First-principles data

reactant complex of the gas-phase ligand exchange Cu(P(CH3)3)Cp + AlCl3 → Cu(P(CH3)3)Cl + AlCpCl2, singlet
functional: ωB97X-D3(BJ)
Al-C internuclear distance for the bond formed in going from reactants to products: 2.13 Å
bond order (Mayer) of the Al–C bond formed on going from reactants to products: 0.68